Simulation summary

| Compound | Symmetry | System | experimental value | Method | Result |
|---|---|---|---|---|---|
| Tc4Os3Al | P4/mmm | - | - | r²SCAN | D$_{calc}$ 14.53 g/cc; energy relative to the most stable decomposition products 161 meV/atom; cohesive energy E$_c$ 6.69 eV atom⁻¹; total DOS at the Fermi energy 0.92 per eV per atom |
| In$_2$SiTe$_5$ | P-1, triclinic | spin polarization neglected | - | r2SCAN+rVV10 | D$_{calc}$ 5.27 g/cc; cohesive energy E$_c$ 3.07 eV atom⁻¹ |
| LaV$_3$SiBi | Amm2, orthorhombic | - | - | r²SCAN | D$_{calc}$ 7.09 g/cc; energy relative to the most stable decomposition products 170 meV/atom; cohesive energy E$_c$ 4.76 eV atom⁻¹; total DOS at the Fermi energy 0.58 per eV per atom |
| LiBe$_4$H$_3$(BH$_4$)$_6$ | P-4, tetragonal | - | - | r²SCAN | D$_{calc}$ 0.65 g/cc; energy relative to the most stable decomposition products 23 meV/atom; cohesive energy E$_c$ 3.22 eV atom⁻¹ |
| aluminium antimonate | Cmmm, orthorhombic | - | - | r²SCAN | D$_{calc}$ 5.77 g/cc; energy relative to the most stable decomposition products 8 meV/atom; cohesive energy E$_c$ 5.22 eV atom⁻¹ |
| Mg$_2$Cr$_2$S$_5$ | C2/m, monoclinic | - | - | r2SCAN+rVV10 | D$_{calc}$ 3.24 g/cc; energy relative to the most stable decomposition products 28 meV/atom; cohesive energy E$_c$ 4.27 eV atom⁻¹ |
| Ga$_4$Al$_2$Te$_3$S$_3$ | Cmc2$_1$, orthorhombic | - | - | r2SCAN+rVV10 | D$_{calc}$ 4.29 g/cc; energy relative to the most stable decomposition products 84 meV/atom; cohesive energy E$_c$ 3.67 eV atom⁻¹ |
| Ba$_2$MoN$_2$ | I4/mmm, tetragonal | - | - | r²SCAN | D$_{calc}$ 5.72 g/cc; energy relative to the most stable decomposition products 410 meV/atom; cohesive energy E$_c$ 4.31 eV atom⁻¹; total DOS at the Fermi energy 0.23 per eV per atom |
| LaCo$_9$Si$_4$ | I4/mcm, tetragonal | - | - | GGA-PBEsol | D$_{calc}$ 7.79 g/cc; energy relative to the most stable decomposition products -12 meV/atom; total DOS at the Fermi energy 0.97 per eV per atom |
| NiCo2SnO6 | R3 | - | - | r2SCAN+U+rVV10 | D$_{calc}$ 6.70 g/cc; energy relative to the most stable decomposition products 67 meV/atom |
| disodium metasilicate | Cmc2$_1$, orthorhombic | - | density = 2.614 g/cm³ | SCAN | D$_{calc}$ 2.69 g/cc |
| Li$_3$Mn$_9$O$_{16}$ | C2, monoclinic | - | - | r2SCAN+U | D$_{calc}$ 4.45 g/cc; energy relative to the most stable decomposition products 24 meV/atom; total DOS at the Fermi energy 0.06 per eV per atom |
| In$_8$P$_6$S$_3$ | Imm2, orthorhombic | - | - | r2SCAN+rVV10 | D$_{calc}$ 4.50 g/cc; energy relative to the most stable decomposition products 36 meV/atom; cohesive energy E$_c$ 3.48 eV atom⁻¹ |
| NaCdP | P4/nmm | - | - | r²SCAN | D$_{calc}$ 4.17 g/cc; energy relative to the most stable decomposition products 39 meV/atom; cohesive energy E$_c$ 2.26 eV atom⁻¹ |
| BaNi$_3$Se$_4$ | P2$_1$/c, monoclinic | - | - | r²SCAN | D$_{calc}$ 5.97 g/cc; energy relative to the most stable decomposition products 104 meV/atom; cohesive energy E$_c$ 4.02 eV atom⁻¹; total DOS at the Fermi energy 0.29 per eV per atom |
| MgCrF6 | R-3 | - | - | r2SCAN+U | D$_{calc}$ 3.29 g/cc; energy relative to the most stable decomposition products -41 meV/atom |
| Sn2SiTe6 | Cm | - | - | r2SCAN+rVV10 | D$_{calc}$ 5.94 g/cc; total DOS at the Fermi energy 0.32 per eV per atom |
| Gd$_2$VO$_5$ | P2$_1$/c, monoclinic | - | - | r2SCAN+U | D$_{calc}$ 7.83 g/cc; energy relative to the most stable decomposition products 46 meV/atom |
| kullerudite (nickel diselenide) | - | - | density = 6.73 g/cm³ (marcasite, from X-ray cell) | r2SCAN+rVV10 | D$_{calc}$ 6.54 g/cc; cohesive energy E$_c$ 3.78 eV atom⁻¹ |
| Hf$_3$Nb$_2$Ge$_3$ | P6$_3$/mcm, hexagonal | - | - | r²SCAN | D$_{calc}$ 10.76 g/cc; energy relative to the most stable decomposition products -1 meV/atom; cohesive energy E$_c$ 6.18 eV atom⁻¹; total DOS at the Fermi energy 0.54 per eV per atom |
| BaMg2In2N4 | P63/mmc | - | - | r²SCAN | D$_{calc}$ 5.62 g/cc; energy relative to the most stable decomposition products 180 meV/atom; cohesive energy E$_c$ 3.69 eV atom⁻¹ |
| HfGeAs2 | Pmmn | - | - | r2SCAN+rVV10 | D$_{calc}$ 8.90 g/cc; energy relative to the most stable decomposition products 104 meV/atom; cohesive energy E$_c$ 4.77 eV atom⁻¹; total DOS at the Fermi energy 0.38 per eV per atom |
| LiFeAlH$_6$ | P312, trigonal | - | - | r²SCAN | D$_{calc}$ 2.08 g/cc; cohesive energy E$_c$ 2.88 eV atom⁻¹ |
| Zn2GeO3 | P21 | - | - | r²SCAN | D$_{calc}$ 5.14 g/cc; energy relative to the most stable decomposition products 32 meV/atom; cohesive energy E$_c$ 4.09 eV atom⁻¹ |
| Na$_4$Li$_7$Cu$_3$SiTe$_9$ | C222$_1$, orthorhombic | - | - | r²SCAN | D$_{calc}$ 4.30 g/cc; energy relative to the most stable decomposition products 66 meV/atom; cohesive energy E$_c$ 2.97 eV atom⁻¹ |
| Nb$_2$CoC$_2$ | I4/mmm, tetragonal | - | - | r²SCAN | D$_{calc}$ 7.75 g/cc; cohesive energy E$_c$ 7.06 eV atom⁻¹; total DOS at the Fermi energy 0.272 per eV per atom |
| Hg2Te | P3m1 | - | - | r2SCAN+rVV10 | D$_{calc}$ 8.89 g/cc; energy relative to the most stable decomposition products 58 meV/atom; cohesive energy E$_c$ 1.38 eV atom⁻¹; total DOS at the Fermi energy 0.22 per eV per atom |
| Co$_2$Sn$_2$Ge | P-6m2, hexagonal | - | - | r²SCAN | D$_{calc}$ 7.98 g/cc; energy relative to the most stable decomposition products 179 meV/atom; cohesive energy E$_c$ 3.83 eV atom⁻¹; total DOS at the Fermi energy 0.54 per eV per atom |
| Pb$_5$Ti$_6$SnO$_{18}$ | Pmm2, orthorhombic | - | - | r2SCAN+rVV10 | D$_{calc}$ 7.48 g/cc; energy relative to the most stable decomposition products 17 meV/atom; cohesive energy E$_c$ 5.92 eV atom⁻¹ |
| Ba$_2$Nd$_2$Cu$_2$Ti$_2$O$_{11}$ | P4/mmm, tetragonal | - | - | r²SCAN | D$_{calc}$ 6.61 g/cc; energy relative to the most stable decomposition products -6 meV/atom |
| Ba2HgIrO6 | Fm-3m | - | - | r2SCAN+rVV10 | D$_{calc}$ 8.60 g/cc; energy relative to the most stable decomposition products 41 meV/atom; cohesive energy E$_c$ 4.74 eV atom⁻¹ |
| B$_2$N$_2$Se | P2, monoclinic | - | - | r²SCAN | D$_{calc}$ 2.33 g/cc; energy relative to the most stable decomposition products 20 meV/atom; cohesive energy E$_c$ 5.98 eV atom⁻¹ |